| formula | symmetry | theory | result |
|---|---|---|---|
| CoRu3Sb9Te3 | R3 | Boltzmann equation in r2SCAN | share of the lattice thermal conductivity that is tunnelling between modes at 300 K by the Boltzmann equation in r2SCAN 0.89 %; ratio of the best direction's lattice thermal conductivity to the worst's at 300 K by the Boltzmann equation in r2SCAN 1.13; lattice thermal conductivity in its worst direction at 300 K by the Boltzmann equation in r2SCAN 9.59 W/(m K); mean width of the phonons, as a share of their frequency, at 300 K by the Boltzmann equation in r2SCAN 0.34 %; mean lattice thermal conductivity at 300 K by the Boltzmann equation in r2SCAN 10.00 W/(m K); mean lattice thermal conductivity in r2SCAN at 300 K in grains of 50 nm 2.9 W/(m K) |
| Li<sub>3</sub>CaHf<sub>12</sub>N<sub>16</sub> | Im-3m | r2SCAN | width of the clear window above the lowest plasmon 0.25 eV; width of the hyperbolic range of photon energy 0.00 eV; chroma C* 10; lightness L* 38; redness a* 1; yellowness b* -10 |
| Ba<sub>2</sub>PbInTi<sub>2</sub>Nb<sub>2</sub>O<sub>12</sub> | P-4m2 | r2SCAN | volume 13.0 Å³ per atom |
| Ga4SnO8 | C2/m | HSE06 | lattice thermal conductivity in its best direction at 300 K by the Boltzmann equation in HSE06 19.51 W/(m K); rise in the lattice thermal conductivity in HSE06 at 300 K with one isotope of each element 1.3 % |
| K<sub>5</sub>InSe<sub>4</sub> | P2<sub>1</sub>/m | r2SCAN+rVV10 | net magnetic moment 0.00 μB per atom |
| Mg<sub>5</sub>Zn(NO<sub>3</sub>)(OH)<sub>7</sub>F<sub>4</sub> | P2<sub>1</sub> | r2SCAN | density 2.71 g/cm³; energy above competing phases 40 meV/atom; cohesive energy 4.26 eV/atom |
| MgCdZn<sub>2</sub>Se<sub>4</sub> | I-42m | r2SCAN+rVV10 | lattice thermal conductivity in its best direction at 300 K by the Boltzmann equation in r2SCAN 7.31 W/(m K) |
| CaCu<sub>2</sub>O<sub>4</sub> | I4<sub>1</sub>/a | r2SCAN+U | bulk modulus 131 GPa |